Simulation summary

Crystal & System & Functional & Remark & ΔΔE_TS (covered − clean, each vs. gas phase) [eV] \\
\hline
the reaction Ir(Me-amd)(CO)2* → Ir(CH3NC(CH3)NCH2)(CO)2* + H* on Ir(111) precovered with 7.4 Si per nm² & 1.61 nm² cell, Me-amd: N,N'-dimethylacetamidinate & r2SCAN+rVV10//rev-vdW-DF2 & the same calculation in rev-vdW-DF2 missed its lab check on clean surfaces' barriers; the surface itself rearranges; it binds differently on the clean surface & 1.05 \\
the reaction Si3H8* → SiH3SiHSiH3* + H* on Si-terminated NiSi2(111) precovered with 15.6 Si per nm² & 1.15 nm² cell & rev-vdW-DF2 & this method missed its lab check on clean surfaces' barriers; it binds differently on the clean surface & 0.24 \\